Task: estimate the HSE06 result for Mg on Hf's site in HfO2 (Pca21) (charge -1, spin 1/2, about C1 symmetry) (remark: this charge is never the stable one; the electron may be partly the host's own).
Answer: net spin on all the Hf atoms -0.03 electrons, net spin on all the Mg atoms -0.01 electrons and net spin on all the O atoms 1.03 electrons